Computed values

Within r2SCAN meta-GGA, WMoTe4 in P-6m2 (remark: doubtful: it includes the strain energy of another functional's geometry) is found to have an E_f of -0.2 eV/atom.